{"formula": "Ba2AgAuSb2", "sg": "Pc", "xc": "PET-MAD-S 1.6 (machine-learned potential)", "bulk modulus [GPa]": 46}